At the DFT (r2SCAN) level, K3PtH5 (space group P4/mbm) shows a density-of-states mass of conduction electrons of 3.3 m₀, a N$_{C}$ (300 K) of 1.5e+20 cm^-3, an energy difference between the first and second conduction bands of 0.00 eV, an effective mass of holes of 2.1 m₀, an effective hole mass for density of states calculations of 1.9 m₀ and an effective density of states at the valence band edge at 300 K of 6.7e+19 cm^-3.
At the r2SCAN+rVV10 level, C20H20Cl2N2O4 (space group P-1) shows a density-of-states mass of conduction electrons of 17 m₀, a N$_{C}$ (300 K) of 1.8e+21 cm^-3, an energy difference between the first and second conduction bands of 0.53 eV, an effective mass of holes of 6.0 m₀, an effective hole mass for density of states calculations of 7.5 m₀ and an effective density of states at the valence band edge at 300 K of 5.2e+20 cm^-3.
According to DFT (r2SCAN), orthorhombic RbSr(BH$_{4}$)$_{3}$ (space group Pna2$_{1}$) has a density-of-states mass of conduction electrons of 0.92 m₀, a N$_{C}$ (300 K) of 2.2e+19 cm^-3, an energy difference between the first and second conduction bands of 0.08 eV, an effective mass of holes of 5.2 m₀, an effective hole mass for density of states calculations of 11 m₀ and an effective density of states at the valence band edge at 300 K of 8.7e+20 cm^-3.
At the DFT (r2SCAN) level, suolunite (Ca2Si2O5(OH)2·H2O) (space group Fdd2) shows a density-of-states mass of conduction electrons of 0.47 m₀, a N$_{C}$ (300 K) of 8.1e+18 cm^-3, an energy difference between the first and second conduction bands of 1.53 eV, an effective mass of holes of 6.2 m₀, an effective hole mass for density of states calculations of 5.1 m₀ and an effective density of states at the valence band edge at 300 K of 2.9e+20 cm^-3.
According to r2SCAN+rVV10, monoclinic C$_{8}$H$_{12}$BGaIN$_{4}$S$_{2}$ (space group C2/m) has a density-of-states mass of conduction electrons of 1.0 m₀, a N$_{C}$ (300 K) of 2.6e+19 cm^-3, an energy difference between the first and second conduction bands of 0.89 eV, an effective mass of holes of 7.3 m₀, an effective hole mass for density of states calculations of 7.8 m₀ and an effective density of states at the valence band edge at 300 K of 5.4e+20 cm^-3.
At the r2SCAN+U level, RbMoF6 (space group Immm) shows a density-of-states mass of conduction electrons of 15 m₀, a N$_{C}$ (300 K) of 1.5e+21 cm^-3, a gap to the next-higher conduction band in the same spin channel of 0.00 eV, an opposite-spin CB edge relative to the overall CB minimum of 0.53 eV, an effective hole mass for density of states calculations of 18 m₀ and an effective density of states at the valence band edge at 300 K of 2e+21 cm^-3.
At the r2SCAN+U level, monoclinic Na$_{2}$LiCeBr$_{6}$ (space group P2$_{1}$/c) shows a density-of-states mass of conduction electrons of 30 m₀, a N$_{C}$ (300 K) of 4.2e+21 cm^-3, a gap to the next-higher conduction band in the same spin channel of 0.00 eV, an opposite-spin CB edge relative to the overall CB minimum of 0.86 eV, an effective hole mass for density of states calculations of 25 m₀ and an effective density of states at the valence band edge at 300 K of 3.2e+21 cm^-3.
According to r2SCAN+U, CoTi(PO4)2 (space group P-1) has a density-of-states mass of conduction electrons of 14 m₀, a N$_{C}$ (300 K) of 1.3e+21 cm^-3, a gap to the next-higher conduction band in the same spin channel of 0.00 eV, an effective hole mass for density of states calculations of 20 m₀, an effective density of states at the valence band edge at 300 K of 2.3e+21 cm^-3 and a splitting between the top valence band and the next same-spin band of 0.00 eV.
At the DFT (r2SCAN) level, orthorhombic RbPbIF$_{2}$ (space group Cmcm) shows a density-of-states mass of conduction electrons of 1.1 m₀, a N$_{C}$ (300 K) of 3e+19 cm^-3, an energy difference between the first and second conduction bands of 0.33 eV, an effective mass of holes of 1.4 m₀, an effective hole mass for density of states calculations of 7.6 m₀ and an effective density of states at the valence band edge at 300 K of 5.3e+20 cm^-3.
At the r2SCAN+U level, trigonal CaCr(PO$_{4}$)$_{2}$ (space group P-3) shows a density-of-states mass of conduction electrons of 1.7 m₀, a N$_{C}$ (300 K) of 5.5e+19 cm^-3, a gap to the next-higher conduction band in the same spin channel of 3.06 eV, an opposite-spin CB edge relative to the overall CB minimum of 2.01 eV, an effective mass of holes of 4.2 m₀ and an effective hole mass for density of states calculations of 8.6 m₀.
According to r2SCAN+U, tetragonal Mg$_{30}$MnFeO$_{32}$ (space group P4/mmm) has a density-of-states mass of conduction electrons of 3.5 m₀, a N$_{C}$ (300 K) of 1.6e+20 cm^-3, a gap to the next-higher conduction band in the same spin channel of 0.00 eV, an opposite-spin CB edge relative to the overall CB minimum of 0.03 eV, an effective hole mass for density of states calculations of 13 m₀ and an effective density of states at the valence band edge at 300 K of 1.2e+21 cm^-3.
According to DFT (r2SCAN), tetragonal TlBa$_{2}$Nb$_{3}$O$_{10}$ (space group P4/mmm) has a density-of-states mass of conduction electrons of 0.88 m₀, a N$_{C}$ (300 K) of 2.1e+19 cm^-3, an energy difference between the first and second conduction bands of 0.48 eV, an effective mass of holes of 2.2 m₀, an effective hole mass for density of states calculations of 4.0 m₀ and an effective density of states at the valence band edge at 300 K of 2e+20 cm^-3.